Computed values

| Formula | Symmetry | System | experiment | Method | Bulk modulus [GPa] |
|---|---|---|---|---|---|
| LiWS2 | P-1 | - | - | r2SCAN | 91 |
| MgNiO2 | #123 | - | - | r²SCAN+U | 189 |
| EuPdAg4 | #160 | - | - | r2SCAN | 87 |
| PtBe2 | P4/nmm | - | - | r2SCAN | 162 |
| MnGaSi | #129 | - | - | r2SCAN | 181 |
| NaNO3 | #160 | - | NaNO3 (nitratine, R-3c): bulk modulus = 25.8 GPa (single crystal, diamond-anvil single-crystal XRD) | PBE | 22 |
| Fe3Sn | #221 | - | - | r2SCAN | 140 |
| La2NiAs2 | #194 | - | - | r2SCAN | 88 |
| Ba2BeBiN | P21/m | - | - | r²SCAN+rVV10 | 23 |
| Eu3BeON2 | #123 | - | - | r2SCAN | 90 |
| Na2LiPt3 | P63/mmc | - | - | r2SCAN | 88 |
| B2 YMg | - | - | bulk modulus = 42 GPa (Voigt average from measured stiffnesses) | PBE | 41 |
| ScCo2C2 | #139 | - | - | r2SCAN | 282 |
| GdMg2Au3 | #164 | - | - | r2SCAN | 85 |
| HfGeS | P4/nmm | - | - | PBE | 124 |
| RbPbF3 | #33 | - | - | r²SCAN+rVV10 | 33 |
| Mg2RuZn | #216 | - | - | r2SCAN | 101 |
| Cs2NaAu3As2 | #166 | - | - | r²SCAN+rVV10 | 26 |
| VRhGe | #62 | no spin | - | r2SCAN | 206 |
| V4AlGeC2 | P-6m2 | - | - | r2SCAN | 193 |
| Tl4U3O11 | #12 | - | - | r2SCAN | 41 |
| InAl2Cl5F2 | #12 | - | - | r²SCAN+rVV10 | 28 |
| ErIr4B4 | #13 | - | - | PBE | 236 |
| Ti2VSb | Ama2 | - | - | r2SCAN | 118 |
| HfTaOs2 | #225 | - | - | PBE | 252 |
| AuInO2 | R-3m | - | - | r²SCAN+rVV10 | 146 |
| HfVF8 | #15 | - | - | r²SCAN+rVV10 | 42 |
| Os2ZrSi | Fm-3m | no spin | - | r2SCAN | 262 |
| Tl2HfS3 | #11 | - | - | r2SCAN | 28 |
| Eu4Sb2O | #139 | - | - | r2SCAN | 49 |
| CrCo | #123 | - | - | PBE | 263 |
| TlPS3 | #71 | - | - | r²SCAN+rVV10 | 21 |